compound	symmetry	observed	method	remark	result
CaRaBr4	C2/m, No. 12	-	SG4	-	mean high-frequency relative permittivity 3.432; directionally averaged long-wavelength refractive index 1.853
TlLiSSe	I2_12_12_1, No. 24	-	PBEsol	doubtful	mean high-frequency relative permittivity 7.495; directionally averaged long-wavelength refractive index 2.738
AcCsS2	R-3m, No. 166	-	r²SCAN+D3(BJ)-ATM	-	mean high-frequency relative permittivity 4.153; directionally averaged long-wavelength refractive index 2.038; birefringence (ne − no) -0.137
cubic GaN	-	electronic permittivity = 5.35 (zinc blende, single crystal, 300 K), refractive index = 2.3 (zinc blende, infrared)	r²SCAN+D4	-	mean high-frequency relative permittivity 5.454; directionally averaged long-wavelength refractive index 2.335; birefringence (ne − no) 0.000